{"formula": "ZnBeO2", "sg": "I-42d, No. 122", "xc": "HSE06@PBE", "calculated E_g^dir [eV]": 4.458}
{"formula": "geikielite (TiMgO3)", "case": "(0001) surface, 14.0 Å film", "xc": "HSEsol", "IP [eV]": 5.22}